r2SCAN run on rearranged form of amorphous SiO2 with F, one impact of a neutral 25 eV Kr atom, incident along the normal, on a line that passes 0.56 Å from F 1.4 Å below the top and 0.92 Å from Si 2.3 Å below the top, slab at 0 K, at the moment of the greatest force on the projectile (remark: not checked against measurements; one trajectory, not a mean; a learned potential made the glass) finished: potential energy (relative to the slab at rest and the projectile far away) = 5.81 eV
r2SCAN run on β-phase Si₃N₄(0001) functionalized with 6.0 NH₂ nm⁻² and 6.0 NH nm⁻², one impact of a neutral 50 eV Ar atom, incident along the normal, on a line that passes 1.55 Å from H 0.1 Å above the top and 0.40 Å from H 0.8 Å below the top, slab at 0 K, at the moment of the greatest force on the projectile (remark: not checked against measurements; one trajectory, not a mean) finished: potential energy (relative to the slab at rest and the projectile far away) = 15.39 eV
r2SCAN+rVV10 on r2SCAN geometries run on Br-terminated Si(100)-(2×1) (one Br per dimer atom), one impact of a neutral 25 eV Ne atom, incident along the normal, aimed at a point 0.1 Å from the highest Si atom, on a line that passes 0.77 Å from Br 2.1 Å above the top and 0.10 Å from Si at the top, slab at 0 K, at the moment of the greatest force on the projectile (remark: not checked against measurements; one trajectory, not a mean) finished: potential energy (relative to the slab at rest and the projectile far away) = 14.78 eV
PBEsol on r2SCAN geometries run on clean m-HfO₂(1̄11), one impact of a neutral 5 eV H atom, incident along the normal, on a line that passes 0.80 Å from O 1.2 Å below the top and 1.59 Å from Hf 1.2 Å below the top, slab at 0 K, at the moment of the greatest force on the projectile (remark: not checked against measurements; one trajectory, not a mean) finished: potential energy (relative to the slab at rest and the projectile far away) = 3.73 eV